First-principles data

BiSbTeSe2 (No. 160) by derived from perturbation theory for the dielectric response (r2SCAN) => maximum refractive index n over all polarization directions 4.93, mean Born effective charge Z* of bismuth 5.90 e
n = 3 Ruddlesden–Popper Sr4Ti3O10 by derived from perturbation theory for the dielectric response (r2SCAN) => maximum refractive index n over all polarization directions 2.27, maximum principal-axis Born charge Z* for Ti 7.05 e
Pb2Ti3O8 (No. 12) by derived from perturbation theory for the dielectric response (r2SCAN) => maximum refractive index n over all polarization directions 2.44, maximum principal-axis Born charge Z* for Ti 8.19 e
Li4TiO4 (Cmcm) by derived from perturbation theory for the dielectric response (r2SCAN) => maximum refractive index n over all polarization directions 1.78, maximum principal-axis Born charge Z* for Ti 3.50 e
Bi3SbTe6 (No. 160) by derived from perturbation theory for the dielectric response (r2SCAN) => maximum refractive index n over all polarization directions 5.48, mean Born effective charge Z* of bismuth 6.05 e